First-principles data

formula	symmetry	system	functional	remark	γ_surf [J m-2]
RbBeCl₃	#36	(010) surface, film 20.6 angstroms in thickness	DFT-PBEsol	-	0.10
LaAgOSe	#129	(100) surface, film 10.2 angstroms in thickness	DFT-HSE06	-	0.82
Li₂HCl	#166	(11-20) surface, film 8.3 angstroms in thickness	DFT-PBEsol	-	0.35
La₂CuSi	#160	(11-20) surface, film 4.2 angstroms in thickness	HISS	doubtful: it includes the strain energy of another functional's geometry	0.93
Co₂Ni	#139	(110) surface, film 8.6 angstroms in thickness	DFT-PBEsol	-	2.87
Y₅PdTe₄	#87	(100) surface, film 9.5 angstroms in thickness	PET-MAD-S 1.6 (machine-learned potential)	-	0.85
Mg₃Pb₄Se₇	#12	(100) surface, film 8.3 angstroms in thickness	HSE12	doubtful: it includes the strain energy of another functional's geometry	0.30
SrSbO2Cl	P21/m	(110) surface, 10.5 Å film	HISS	doubtful: it includes the strain energy of another functional's geometry	0.36
Zr2PdAl2	P4/mbm	(100) surface, 16.2 Å film	DFT-PBEsol	-	2.01
SrPd2Al	Pmmn	(010) surface, 13.8 Å film	PET-MAD-S 1.6 (machine-learned potential)	-	1.18
Rh₃Ni₄	#139	(101) surface, film 7.8 angstroms in thickness	DFT (LDA)	doubtful: it includes the strain energy of another functional's geometry	3.06
ZrNiGe	#62	(010) surface, film 5.8 angstroms in thickness	DFT-r2SCAN	-	2.24
ordered Zr₀.₇₅Ti₀.₂₅N	#139	(100) surface, film 6.7 angstroms in thickness	DFT (LDA)	doubtful: it includes the strain energy of another functional's geometry	1.78
Ba₂Mg₃Pt₂	#12	(110) surface, film 8.0 angstroms in thickness	MACE-MPA-0 (machine-learned potential)	-	0.69
ordered Mg₀.₂₅Zn₀.₇₅Se₀.₇₅Te₀.₂₅	#160	(11-20) surface, film 8.2 angstroms in thickness	HISS+SOC	doubtful: it includes the strain energy of another functional's geometry	0.37
WMoRu6	P-3m1	(10-10) surface, 9.4 Å film	PET-OMAD-S (machine-learned potential)	-	3.07